We ran r2SCAN on A15 W3Si and found that its resistivity at 300 K is 14 μΩ cm. When it is measured, the resistivity is 93 μΩ cm (cubic).
We ran r2SCAN on In3Y6O2 (space group I4/mmm) and found that its resistivity at 300 K is 75 μΩ cm.
When Al2Fe3Si4 (space group Cmcm) is calculated with r2SCAN, the resistivity at 300 K is 18 μΩ cm.
We ran PBEsol on uranium monoarsenide (space group R-3m) and found that its resistivity at 300 K is 22 μΩ cm. As measured, UAs (NaCl type, Fm-3m) has a resistivity of 238 μΩ cm (298 K).
When GaFe4Ti (space group F-43m) is calculated with PBEsol, the resistivity at 300 K is 21 μΩ cm.
When gamma-MoC (space group P-6m2) is calculated with r2SCAN, the resistivity at 300 K is 8 μΩ cm. Experimentally, MoC (hexagonal) has a resistivity of 50 μΩ cm.
When La3Ni2B2N3 (space group I4/mmm) is calculated with r2SCAN, the resistivity at 300 K is 28 μΩ cm.
We ran PBEsol on CoFe12Ge3 (space group Pm-3m) and found that its resistivity at 300 K is 27 μΩ cm.